Calculations on trigonal CrV<sub>2</sub>MoN<sub>4</sub>(11-20) (P3m1) (6.8 Å film) with DFT (LDA) yield a density of states within about 0.2 eV of the Fermi energy of 0.679 states/eV per atom. Calculations on a (111) thin film of TaH<sub>2</sub> (about 10 Å thick, with N for the outermost H) with HSE12 (remark: doubtful: the average over energy may be far from the value at the Fermi level itself, and can even change the other way) yield a density of states within about 0.2 eV of the Fermi energy of 0.327 states/eV per atom.